Task: estimate the r2SCAN+U result for CaMn2O3 (calcium manganese oxide) (P-3m1).
Answer: fully quasiharmonic direction-averaged coefficient of linear thermal expansion at 300 K (r²SCAN+U) 13.4 ppm/K and proportion of the positive part of the thermal expansion coefficient α at 300 K cancelled by phonons with Grüneisen parameter γ < 0, from r2SCAN with a Hubbard U correction 0.00 %